Task: estimate the mBEEF result for SnC6Si (Amm2) (+2% uniaxial strain along [010], other dimensions held).
Answer: n at 193 nm 1.082 and optical extinction coefficient at a wavelength of 193 nm 0.889